Computed values

According to DFT-r2SCAN, Fe on B's site in TiB2 (P6/mmm) has a Bader charge on Fe of -0.72 e, an atomic magnetic moment of iron of 1.20 Bohr magnetons, a relaxation volume of 10.2 Å³, a closest Fe-B contact of 1.89 Å and a closest Fe-Ti contact of 2.40 Å. According to r2SCAN+rVV10, the etch step (*O)3Si(OH) + HF(g) → (*O)2SiF(OH) + *OH (HF breaking the Si-O back bond) on α-quartz SiO2(10-10) with 7.6 vicinal silanols per nm² (1.31 nm² cell) (remark: charges from the smooth valence density) has a sum of the Bader charges of the atoms from the gas phase at the TS of -0.12 e and a summed Bader partial charge of the atoms supplied by the gas (after reaction, before product desorption) of -0.18 e.